DFT results

BeSiAsP (I212121) was studied in r²SCAN, where its conduction-band effective mass equals 0.38 mₑ.

Ce2BaSi2S8 (Cc) was studied in r2SCAN+rVV10, where its number of electrons in occupied 5p states per Ba atom equals 6.0, its Ba 5p-band center vs. VBM (occupied states) equals -12.89 eV, its number of electrons in occupied 5d states per Ce atom equals 1.6, its number of electrons in occupied 4f states per Ce atom equals 1.2, its Ce 4f-band center vs. VBM (occupied states) equals -0.23 eV and its number of electrons in occupied 3p states per Si atom equals 2.2.